First-principles data

| compound | space group | system | theory | critical temperature for disordering from a machine-learned interatomic potential's cluster expansion, scaled to density functional theory [K] | T for full site disorder (MLIP-based CE, DFT-scaled) [K] | degree of antisite disorder at T = 1000 K from an ML-potential cluster expansion rescaled to DFT [%] | energy of ordering from an MLFF-trained cluster expansion scaled to density functional theory [meV atom⁻¹] |
|---|---|---|---|---|---|---|---|
| Ca8GeHf3O16 | #11 | pair: Ge Hf | PET-MAD scaled to r2SCAN, in a cluster expansion on structures that the potential relaxed and DFT didn't | 1110 | 1210 | 2.9 | 12 |